First-principles data

DFT-PBE run on tetragonal magnesium lead tin sulfide (Mg2PbSn2S5) in I4/mmm, +2% (001) biaxial strain finished: energy relative to the unstrained cell = 6.771 meV/atom, mean in-plane stress, positive in tension = 2.299 GPa
SevenNet-0 (machine-learned potential) run on rhombohedral ordered Mg0.25Cd0.25Zn0.5O in R3m, +0.75% (0001) biaxial strain finished: energy relative to the unstrained cell = 0.870 meV/atom, mean in-plane stress, positive in tension = 1.373 GPa
MACE-MPA-0 (machine-learned potential) run on orthorhombic scandium lead tantalum oxide (ScPb2TaO6) in Pmm2, -0.5% (001) biaxial strain finished: energy relative to the unstrained cell = 0.473 meV/atom, mean in-plane stress, positive in tension = -1.060 GPa
revPBE+D3(BJ) run on rhombohedral lead zinc selenide (PbZnSe2) in R-3m, -3.6% equibiaxial strain in (0001), other strain components zero finished: energy relative to the unstrained cell = 29.40 meV/atom, mean in-plane stress, positive in tension = -6.087 GPa